Simulation summary

Pt4Pd3Al [I4/mmm] | PBEsol | near-Fermi-level density of states (DOS, window half-width ≈ 0.4 eV): 0.943 states/eV per atom
NbW3S2Se6 [Imm2], neutral missing sulfur atom (v(S)), 24-atom cell | GFN1-xTB (tight binding) | near-Fermi-level density of states (DOS, window half-width ≈ 0.4 eV): 0.220 states/eV per atom